gaseous BH2(NEtMe), name: (ethylmethylamino)borane
functional: ωB97M-V without VV10//ωB97X-D3(BJ)
μ_tot: 2.01 D